{"compound": "Co13Sn3", "space_group": "No. 221", "method": "r²SCAN", "energy of formation [eV/atom]": 0.08}
{"compound": "Na3VSSe3", "space_group": "No. 160", "method": "HSE12s", "calculated smallest direct gap [eV]": 2.932, "shear modulus (Hill average) [GPa]": 3.44, "Young's modulus (Hill average) [GPa]": 9.12, "elastic constant C11 [GPa]": 12.38, "elastic constant C12 [GPa]": 4.88, "elastic constant C13 [GPa]": 7.90}
{"compound": "Zn3P2O8", "space_group": "No. 2", "system": "-2.25% uniaxial deformation along [010]", "method": "B3PW91", "calculated band gap [eV]": 5.57}
{"compound": "TiAg", "space_group": "No. 123", "method": "EAM (force field)", "bulk modulus [GPa]": 113}
{"compound": "Ta2BSe2", "space_group": "No. 166", "method": "RPA@r²SCAN", "energy of formation [eV/atom]": -0.88}
{"compound": "Hg5STe4", "space_group": "Imm2", "method": "GGA-PBEsol", "volume [Å³/atom]": 32.7}
{"compound": "MnPt5Sb", "space_group": "No. 123", "method": "GGA-PBEsol", "density [g/cm³]": 16.58, "mean distance to the nearest neighbour [Å]": 2.708, "lattice constant a [Å]": 3.905, "lattice constant c [Å]": 7.567, "mean distance from the Pt site to its first shell of neighbours [Å]": 2.743}
{"compound": "RuN4", "space_group": "No. 2", "method": "MS1", "remark": "doubtful: it includes the strain energy of another functional's geometry", "energy of formation [eV/atom]": 0.69}
{"compound": "CaPdNi", "space_group": "No. 74", "method": "HSE", "calculated band gap [eV]": 0.00}
{"compound": "Cd3Sn3S4Se2", "space_group": "C2/m", "method": "MACE-MPA-0+D3(BJ) (machine-learned potential)", "volume [Å³/atom]": 23.0}
{"compound": "zinc-blende MgSe", "space_group": "F-43m", "system": "-3% biaxial strain in the (001) plane", "method": "mBJ", "median energy of the optical transitions [eV]": 7.391}
{"compound": "V3Ag", "space_group": "No. 221", "method": "AM05", "volume [Å³/atom]": 13.9}
{"compound": "TiMnPdCd", "space_group": "No. 47", "system": "+1.5% (010) biaxial strain", "method": "GGA-PBEsol", "remark": "doubtful", "net moment [μB/atom]": 0.31}
{"compound": "Hf2SnSe3Te3", "space_group": "No. 156", "method": "r²SCAN+D3(BJ)", "density [g/cm³]": 7.047, "mean distance to the nearest neighbour [Å]": 2.778, "lattice constant a [Å]": 3.893, "lattice constant c [Å]": 19.67, "mean distance from the Sn site to its 6 nearest neighbours [Å]": 2.896}
{"compound": "Y3NbO7", "space_group": "No. 63", "method": "HSE", "calculated band gap [eV]": 4.46}
{"compound": "SmSF", "space_group": "No. 129", "method": "r²SCAN+SOC", "net moment [μB/atom]": 1.66}